## wurtzite AlN (P63mc), defect pair of an Al vacancy and substitutional S on the N site, charge +1, spin 3/2, about Cs symmetry, nucleus: Al with 4 N at 1.88 to 1.90 Å, 1.9 Å from the atom with the most spin, mean of 2 alike
DD-PBE0 on HSE06 geometries results
remark: the ground state is unsure; the isotropic part lacks core polarization
²⁷Al Fermi contact coupling A_iso: -8.33 MHz
²⁷Al dipolar hyperfine coupling b (A_∥ = a_iso + 2b): 0.39 MHz

## α-Al2O3, defect pair of substitutional Si on the Al site and substitutional Mg on the Al site, charge -1, spin 1/2, about C1 symmetry, nucleus: Al with 6 O at 1.83 to 2.01 Å, 3.37 Å from the atom with the most spin
r²SCAN on HSE06 geometries results
remark: this charge is never the stable one; the isotropic part lacks core polarization
²⁷Al Fermi contact coupling A_iso: 22.1 MHz
²⁷Al dipolar hyperfine coupling b (A_∥ = a_iso + 2b): 1.16 MHz